Simulation summary

r2SCAN predicts that perovskite magnesium metagermanate has a mass density of 5.25 g/cm3, a signed distance to the hull of all other phases (positive above) of 100 meV/atom and a cohesive energy of 5.07 eV per atom. Experiment gives MgGeO3 (ilmenite, R-3) a density of 4.97 g/cm³.
r2SCAN+U predicts that gallium titanium oxide (Ga3TiO6) in C2 has a mass density of 5.88 g/cm3 and a signed distance to the hull of all other phases (positive above) of 66 meV/atom.
r2SCAN gives copper zirconium titanium oxide (Cu2ZrTiO6) in C2/c a mass density of 5.35 g/cm3 and a cohesive energy of 5.84 eV per atom.
r2SCAN gives Zr2GeN4 in Imma a formation enthalpy of -1.17 eV per atom.
HSE06 predicts that MgBe3TiB3P3O18 in P-6c2 has a Young's modulus calculated with HSE06 of 197 GPa, a shear modulus calculated with the HSE06 hybrid functional of 77 GPa, a bulk modulus calculated with the HSE06 hybrid functional of 153 GPa and a specific modulus of elasticity of 72.8 GPa cm³/g.
r2SCAN gives a K2Na2VMo3O12(20-1) slab in Cc an E_surf of 0.50 J m⁻².
rev-vdW-DF2 predicts that tantalum molybdenum sulfide (Ta3MoS8) in Cm has an average volume per atom of 18.9 Å3/atom.
r2SCAN gives the Ni-Ir compound Ni6Ir in I4/mmm an average volume per atom of 11.2 Å3/atom.
r2SCAN predicts that IrOF4 in P-1 has an average volume per atom of 14.5 Å3/atom.
r2SCAN gives bismuth zirconium iridium oxide (Bi3ZrIr4O14) in R-3m a G-modulus of 96.6 GPa and an elastic modulus of 252 GPa.
r2SCAN predicts that GeRuO4 in P-421m has a mass density of 6.63 g/cm3, a signed distance to the hull of all other phases (positive above) of 5 meV/atom, a cohesive energy of 5.09 eV per atom and a density of states at the Fermi level of 0.18 per eV per atom.
PBEsol+DMFT at 600 K with a fixed double counting, paramagnetic predicts that Ti4GeSi7 in I212121 has an energy gap from paramagnetic DMFT of 0.0 eV, a m*/m_band (DMFT) of 1.10, a DMFT Sommerfeld coefficient C_el/T per formula unit of 13.0 mJ/(mol K²), a maximum DMFT instantaneous local moment √⟨m_z²⟩ of 1.64 Bohr magnetons and a largest persistent on-site moment along one axis in the paramagnetic DMFT solution of 0.10 Bohr magnetons.
r2SCAN+rVV10 predicts that Cr2SiSe5 in P-1 has an average volume per atom of 23.2 Å3/atom.
r2SCAN+rVV10 predicts that cobalt scandium vanadium sulfide (CoScVS4) in Cm has a largest atom-resolved magnetic moment of 2.17 Bohr magnetons, a magnetization of 0.00 T and a FM stabilisation energy against the most favourable competing order of -109 meV per magnetic atom.
r2SCAN predicts that copper tungsten oxide (Cu2WO6) in Fddd has a total magnetic moment per atom of 0.00 Bohr magnetons per atom.
r2SCANh predicts that Li3Mg2Ni2RuO8 in Cmm2 has a mass density of 4.84 g/cm3 and a signed distance to the hull of all other phases (positive above) of 32 meV/atom.
r2SCAN predicts that Ca3RuCu2 in P21/m has a formation enthalpy of -0.07 eV per atom.
r2SCAN predicts that terbium titanium vanadium nitride (TbTiVN4) in P4122 (remark: 4f moments left out) has a total magnetic moment per atom of 0.00 Bohr magnetons per atom.
r2SCAN+DMFT at 600 K with a fixed double counting gives niobium chromium gallium carbide (Nb12CrGa5C6) in P-62m (double counting: fixed, bands: r2scan, kelvin: 600) a magnetic-ion share of the DMFT DOS at the gap edge where that share is smaller (0 if gapless or if a wide band sets the gap) of 0.00 %.
r2SCAN predicts that the (20-23) surface of CoIr in P63/mmc has an E_surf of 2.52 J m⁻².
r2SCAN gives CaAs2O6 in R3 a total magnetic moment per atom of 0.00 Bohr magnetons per atom.
r2SCAN predicts that Th3Ni3Bi4 in P4/nmm has a formation enthalpy of -0.48 eV per atom.
r2SCAN gives double perovskite Nd2MgIrO6 a bulk modulus of 173 GPa.
r2SCAN predicts that VPdGe in I-4m2 has a largest atom-resolved magnetic moment of 1.85 Bohr magnetons, a magnetization of 0.00 T, an absolute DOS spin polarization at E_F of 0.00 % and a FM stabilisation energy against the most favourable competing order of -116 meV per magnetic atom.